Compound, Symmetry, System, Functional, Remark, Result
AgCu5, P4/mmm, +1.5% axial strain in the [110] direction, LDA, -, "density of states within about 0.2 eV of the Fermi level 0.290 states/eV per atom; energy relative to the unstrained cell 0.938 meV/atom; uniaxial stress, positive in tension 1.241 GPa"
CuAl3, P2_1/m, lattice fixed to that of AgAl3, HSE06, "doubtful: the k-mesh, or the interpolation on it, may be too coarse", density of states within about 0.2 eV of the Fermi level 0.322 states/eV per atom
Hf2ZrAlC4, Pmmm, -, r2SCAN, -, density of states within about 0.2 eV of the Fermi level 0.381 states/eV per atom
TiPd2, I4/mmm, -, SOGGA11, -, density of states within about 0.2 eV of the Fermi level 0.750 states/eV per atom; mean Fermi velocity 3.032 10⁵ m/s
Ni2InAuSn2, P-4m2, lattice fixed to that of Cu2InAuSn2, HSE06, -, density of states within about 0.2 eV of the Fermi level 0.436 states/eV per atom
B19 MoPt, -, -, LDA, -, density of states within about 0.2 eV of the Fermi level 0.714 states/eV per atom; mean Fermi velocity 3.829 10⁵ m/s
NiAs2 (nickel diarsenide), Pnnm, lattice fixed to that of NiP2, r2SCAN, -, density of states within about 0.2 eV of the Fermi level 0.259 states/eV per atom; Drude plasma energy (mean over directions) 4.158 eV
Hf5Pt3, P-4m2, -, optPBE-vdW, -, density of states within about 0.2 eV of the Fermi level 0.744 states/eV per atom
TiCo2Al2, I4/mmm, at a pressure of 6 GPa, HSE06, doubtful: it relaxed to a cell whose proportions differ from the given one's by over 8%, density of states within about 0.2 eV of the Fermi level 0.435 states/eV per atom; spin polarisation near the Fermi level -20.60 %; largest spin moment on one atom 1.825 μB
Fe2Co, Fd-3m, on the lattice of Fe2Pd, r2SCAN, -, density of states within about 0.2 eV of the Fermi level 0.576 states/eV per atom; spin polarisation near the Fermi level -54.98 %; largest spin moment on one atom 2.844 μB
WV2C2, R-3m, lattice fixed to that of TiV2C2, PBEsol, -, density of states within about 0.2 eV of the Fermi level 0.695 states/eV per atom
Al4BSb5, R3m, -, TASK, -, density of states within about 0.2 eV of the Fermi level 0.023 states/eV per atom